Simulation summary

Within SevenNet-l3i5 (machine-learned potential), a neutral Ga vacancy defect (site 5 of 5) in AlAs2Ga5Sb4 [Cm] (36-atom cell, from the pure elements) is found to have a defect formation enthalpy ΔHf of 1.28 eV.
A neutral P vacancy defect (site 1 of 6) in As2Nb7P6Ta [Cm] (32-atom cell, from the pure elements) was studied in r2SCAN+SOC (remark: doubtful: it includes the strain energy of another functional's geometry), where its defect formation enthalpy ΔHf equals 4.44 eV.
A neutral Pd-on-Ag antisite in Ag2NbPd9 [P4/mmm] (24-atom cell, from the pure elements) was studied in SevenNet-l3i5 (machine-learned potential), where its defect formation enthalpy ΔHf equals 0.15 eV.
Within PBEsol+D3(BJ), a neutral Mg-on-Al antisite in AlMg2NaS4 [I-42m] (64-atom cell, from the pure elements) (remark: doubtful: it includes the strain energy of another functional's geometry) is found to have a defect formation enthalpy ΔHf of 1.86 eV.
Within OFR2, a neutral Al vacancy defect in AlCaMg [C2/m] (36-atom cell, from the pure elements) (remark: doubtful: it includes the strain energy of another functional's geometry) is found to have a defect formation enthalpy ΔHf of 1.15 eV.
A neutral Zr vacancy defect in CN2Zr6 [P-31m] (27-atom cell, from the pure elements) was studied in HSE (remark: doubtful: it includes the strain energy of another functional's geometry), where its defect formation enthalpy ΔHf equals 3.94 eV.
Within BEEF-vdW, neutral H in an interstitial position in CaCl3In [Cmcm] (30-atom cell, from the pure elements) (remark: doubtful: it includes the strain energy of another functional's geometry) is found to have a defect formation enthalpy ΔHf of 1.96 eV.
Within r²SCAN, a neutral Zr vacancy (site 1 of 2) in Zr3TaN4 [R-3m] (32-atom cell, from the pure elements) is found to have a defect formation enthalpy ΔHf of 2.38 eV.
A neutral Cd-on-Pb antisite in PbCdSn2Te4 [P2/m] (32-atom cell, from the pure elements) was studied in rev-vdW-DF2 (remark: doubtful: it includes the strain energy of another functional's geometry), where its defect formation enthalpy ΔHf equals 0.24 eV.
Within rev-vdW-DF2, a neutral Te vacancy defect (6-fold site) in Bi2S3Sb2Te3 [C2/m] (30-atom cell, from the pure elements) is found to have a defect formation enthalpy ΔHf of 1.56 eV.
Within r2SCAN+SOC, a neutral Ir-on-La antisite (4-fold site) in AuIrLa3 [Cmcm] (30-atom cell, from the pure elements) (remark: doubtful: it includes the strain energy of another functional's geometry) is found to have a defect formation enthalpy ΔHf of 2.60 eV.
The neutral C self-interstitial in CHf2N [R3m] (28-atom cell, from the pure elements) was studied in PET-MAD-S 1.6 (machine-learned potential), where its defect formation enthalpy ΔHf equals 1.16 eV.
Within SevenNet-l3i5 (machine-learned potential), a neutral C vacancy defect (next to 3 Cr) in C3Cr2Hf2 [R3m] (28-atom cell, from the pure elements) (remark: doubtful: it relaxed to a cell whose proportions differ from the given one's by over 8%) is found to have a defect formation enthalpy ΔHf of 0.51 eV.
Within r²SCAN, neutral H in an interstitial position in AuO8RbS2 [P-1] (36-atom cell, from the pure elements) is found to have a defect formation enthalpy ΔHf of -0.39 eV.
Within SevenNet-0 (machine-learned potential), a neutral Tl vacancy in DyTl [Pm-3m] (32-atom cell, Tl-rich) is found to have a defect formation enthalpy ΔHf of 0.73 eV.
Within GGA-PBEsol, a neutral P vacancy (site 2 of 2) in In7P2Sb5 [Cm] (42-atom cell, from the pure elements) is found to have a defect formation enthalpy ΔHf of 1.77 eV.
A neutral Ag vacancy defect in AgIrRu6 [P4/mmm] (32-atom cell, from the pure elements) was studied in vdW-DF-cx (remark: doubtful: it includes the strain energy of another functional's geometry), where its defect formation enthalpy ΔHf equals 1.69 eV.
A neutral Cu vacancy defect (site 1 of 2) in AuCu6Mn [P-6m2] (24-atom cell, from the pure elements) was studied in WC (remark: not the ground state; doubtful: it includes the strain energy of another functional's geometry), where its defect formation enthalpy ΔHf equals 1.29 eV.
A neutral Sn-on-Pb antisite (site 1 of 2) in Pb3CdSn2S6 [P-1] (36-atom cell, from the pure elements) was studied in r²SCAN (remark: doubtful: it includes the strain energy of another functional's geometry), where its defect formation enthalpy ΔHf equals 0.54 eV.
Within HSE, a neutral Al vacancy defect (site 4 of 5) in AgAl7Ca2 [P4mm] (40-atom cell, from the pure elements) (remark: doubtful: it includes the strain energy of another functional's geometry) is found to have a defect formation enthalpy ΔHf of 1.52 eV.
A neutral Sr vacancy defect in BiRh4Sn3Sr2 [P-4m2] (30-atom cell, from the pure elements) was studied in r²SCAN, where its defect formation enthalpy ΔHf equals 3.49 eV.
A neutral Rh-on-Al antisite in AlB2Rh5Sc2 [P4/mbm] (40-atom cell, from the pure elements) was studied in GGA-PBEsol, where its defect formation enthalpy ΔHf equals 3.19 eV.
Within PET-OMat-S (machine-learned potential), a neutral Mg-on-Cd antisite in MgCdTe2 [Pmn21] (32-atom cell, from the pure elements) is found to have a defect formation enthalpy ΔHf of -0.84 eV.
Within GGA-PBEsol, a neutral Ru vacancy defect (next to 4 Al, 1 Ta and 3 Ti) in Al3Ru6Ta2Ti [P-3m1] (36-atom cell, from the pure elements) is found to have a defect formation enthalpy ΔHf of 2.84 eV.